Computed values

## orthorhombic nickel monosilicide (Pnma), free-standing 1.28 nm thick (100) film, 20 atomic planes, both surfaces ending in Si 0.87 Å above the adjacent Ni plane as cut, ordered H overlayer adsorbed on the upper surface at 5.4 atoms nm⁻², current in the [010] direction at 300 K, from atomic-sphere projections
r2SCAN results
share of the ballistic conductance (on the adsorbed H): 0.2 %
share of the ballistic conductance (layer 1 from the top, Si): 2.8 %
share of the ballistic conductance (layer 2 from the top, Ni): 7.3 %
share of the ballistic conductance (layer 3 from the top, Ni): 8.8 %
share of the ballistic conductance (layer 4 from the top, Si): 1.5 %
share of the ballistic conductance (layer 5 from the top, Si): 2.0 %

## hexagonal molybdenum phosphide (P-6m2), free-standing 1.66 nm diameter [10-10] nanowire, periodic Mo42P42 cell of 84 atoms, current parallel to the wire at 300 K, weighted by atomic-sphere projections
r2SCAN results
remark: magnetic here, unlike the bulk, perhaps spuriously; functionals differ widely on its moments
share of the ballistic conductance (on the undercoordinated atoms): 55.0 %

## OsSi (Pm-3m), free-standing 0.94 nm diameter [111] nanowire, 28 atoms per repeat, as Os14Si14, 300 K, current along the wire, by projection on atomic spheres
r2SCAN results
share of the ballistic conductance (on the undercoordinated atoms): 86.0 %

## tetragonal copper dialuminide (I4/mcm), free-standing 3.11 nm thick (110) film, 29 atomic planes, both surfaces truncated at the Al plane 1.35 Å above the next Al plane, ordered array of 4.9 H adatoms per nm² on the upper surface, current in the [001] direction at 300 K, site-projected within atomic spheres
r2SCAN results
share of the ballistic conductance (on the adsorbed H): 0.1 %
share of the ballistic conductance (layer 1 from the top, Al): 2.2 %
share of the ballistic conductance (layer 2 from the top, Al): 1.3 %
share of the ballistic conductance (layer 3 from the top, Cu): 6.5 %
share of the ballistic conductance (layer 4 from the top, Al): 1.2 %
share of the ballistic conductance (layer 5 from the top, Al): 2.9 %

## cubic platinum dialuminide (Fm-3m), free-standing 1.14 nm diameter [110] nanowire, periodic Al16Pt9 cell of 25 atoms, current parallel to the wire at 300 K, weighted by atomic-sphere projections
r2SCAN results
share of the ballistic conductance (on the undercoordinated atoms): 81.0 %

## tetragonal Ru2Al3 (I4/mmm), free-standing 1.09 nm diameter [110] nanowire, periodic Al18Ru12 cell of 30 atoms, current parallel to the wire at 300 K, weighted by atomic-sphere projections
r2SCAN results
remark: magnetic here, unlike the bulk, perhaps spuriously; functionals differ widely on its moments; its moments gain little, and may vanish with more k-points
share of the ballistic conductance (on the undercoordinated atoms): 86.0 %

## tetragonal titanium aluminide (P4/mmm), free-standing 0.92 nm thick (111) film, Miller indices of the four-atom cell, 4-layer slab, 300 K, transport along [1-10], atomic-sphere projection
r2SCAN results
remark: magnetic here, unlike the bulk, perhaps spuriously; functionals differ widely on its moments
share of the ballistic conductance (layer 3 from the top, Al/Ti): 26.2 %
share of the ballistic conductance (layer 4 from the top, Al/Ti): 23.7 %

## cubic PtAl (P213), free-standing 3.1 nm thick (110) film, film of 54 atomic layers, two Al-terminated surfaces cut 0.65 Å above the underlying Al/Pt layer, conduction along [001] at 300 K, site-projected using atomic spheres
r2SCAN results
share of the ballistic conductance (layer 49 from the top, Al): 0.4 %
share of the ballistic conductance (layer 50 from the top, Al/Pt): 3.4 %
share of the ballistic conductance (layer 51 from the top, Pt): 2.9 %
share of the ballistic conductance (layer 52 from the top, Pt): 3.9 %
share of the ballistic conductance (layer 53 from the top, Al/Pt): 4.5 %
share of the ballistic conductance (layer 54 from the top, Al): 1.0 %

## NbP (I41md), free-standing 0.66 nm thick (112) film, 6 atomic layers, unlike faces with the top one Nb-terminated, with 3.4 O atoms/nm² adsorbed in an ordered layer on the top face, 300 K, current along [1-10], by projection on atomic spheres
r2SCAN results
share of the ballistic conductance (on the adsorbed O): 1.9 %
share of the ballistic conductance (layer 1 from the top, Nb): 29.7 %
share of the ballistic conductance (layer 2 from the top, P): 2.5 %
share of the ballistic conductance (layer 3 from the top, Nb): 17.9 %
share of the ballistic conductance (layer 4 from the top, P): 1.4 %
share of the ballistic conductance (layer 5 from the top, Nb): 43.9 %

## tetragonal diplatinum silicide (I4/mmm), free-standing 1.09 nm diameter [100] nanowire, periodic Pt16Si8 cell of 24 atoms, current parallel to the wire at 300 K, weighted by atomic-sphere projections
r2SCAN results
share of the ballistic conductance (on the undercoordinated atoms): 65.0 %

## hexagonal rhenium (P63/mmc), free-standing 4.02 nm thick (0001) film, decomposed using atomic-sphere projections, conduction along [11-20] at 300 K, film of 18 atomic planes
r2SCAN results
remark: a lower magnetic state may have been missed
share of the ballistic conductance (layer 7 from the top): 5.7 %
share of the ballistic conductance (layer 8 from the top): 5.5 %
share of the ballistic conductance (layer 9 from the top): 5.6 %

## cubic cobalt monosilicide (P213), free-standing 1.75 nm thick (100) film, 32 atomic layers, Co/Si termination on both surfaces, each cut 0.87 Å above the next Co/Si layer, ordered O adlayer on the top surface at 5.2 atoms/nm², T = 300 K, transport along the higher-conductance in-plane <100> direction, projected onto atomic spheres
r2SCAN results
remark: magnetic here, unlike the bulk, perhaps spuriously
share of the ballistic conductance (layer 12 from the top, Co): 5.7 %
share of the ballistic conductance (layer 13 from the top, Co): 3.0 %
share of the ballistic conductance (layer 14 from the top, Si): 0.2 %
share of the ballistic conductance (layer 15 from the top, Si): 0.2 %
share of the ballistic conductance (layer 16 from the top, Co): 3.8 %
share of the ballistic conductance (layer 17 from the top, Co): 3.4 %